Calculated properties

ThCr2Si2-type LaIr₂Si₂; r²SCAN; formation energy: -1.12 eV/atom
ThBi₄Te [P4/nmm, tetragonal]; vdW-DF-cx; magnetic moment: 0.00 μB/atom